DFT-PBEsol predicts that the band of the symmetric C-H stretch of CH2 bonded to C and N (2 modes per cell) at the reacting site before the step O-H* + O-SiH2(NEt2)* → (O)2SiH2* + HNEt2 (earlier: SiH2(NEt2)2 binds at O-H and loses NEt2 as HNEt2) on amorphous InGaZnO4 with 6.9 OH per nm² (1.2 nm² cell) (remark: not checked against measurements; one small patch, and a learned potential made the glass) has an IR intensity per cell from the dynamic dipole normal to the surface of 41 km/mol.
harmonic transition-state theory on rev-vdW-DF2 gives CNH(ads) → CN(ads) + H(ads) on Al-terminated NiAl(100) (remark: this method missed its lab check on barriers) a log₁₀ of the forward rate constant kf (s⁻¹) at 200 °C of -2.2, a log₁₀ of the forward rate constant kf (s⁻¹) at 300 °C of 0.6, a log₁₀ of the forward rate constant kf (s⁻¹) at 400 °C of 2.6 and a log10 of the reverse rate constant in s⁻¹ at 300 °C, per site at unit coverages of -0.2.
DFT-HSE06 gives wurtzite AlN co-doped with Sr (25% of cation sites) and Sn (25% of cation sites) (zero pressure, one Al24Sr12Sn12N48 SQS) a longitudinal wave velocity along the c axis at constant electric displacement of 6.83 km/s.
B3LYP-D4/C-PCM with no outer waters predicts that the aqueous [Y(C2H3O2)2(H2O)5]⁺ ion (tricapped trigonal prismatic, singlet, ligand bound by 4 carboxyl O; ligand, in any protonation state: acetate) has a r(O–H) for the most positive H of 0.971 Å, a zero-point energy of 580.0 kJ mol⁻¹ and a coordination number of Y of 9.